Computed values

## reduced-density amorphous InGaZnO4 (ρ = 5.24 g cm⁻³), O atom (bonded to 1 Ga and 3 Zn; 2.97 Å from the defect) at interstitial H (charge +1; as a hydroxyl; nearest metals Zn at 2.4 Å, In at 2.6 Å, Zn at 2.6 Å, Zn at 2.8 Å and In at 2.9 Å)
r²SCAN results
remark: such values missed their lab check; a learned potential made the glass; the sign means little, as η is near 1
C_Q (e²qQ/h) of ¹⁷O: -2.51 MHz
electric-field-gradient (EFG) asymmetry η: 0.91